First-principles data

[HSE06] rhombohedral GaAlO₃ [R3m, no. 160]: magnetization M = 0.00 μB per atom
[r2SCAN] rhombohedral Ti₅C₃N₂ [R-3m, no. 166]: magnetization M = 0.00 μB per atom
[HSE06] orthorhombic KLaSnSe₃ [Pnma, no. 62]: magnetization M = 0.00 μB per atom
[r2SCAN+rVV10] Ga3Al [Cm]: magnetization M = 0.00 μB per atom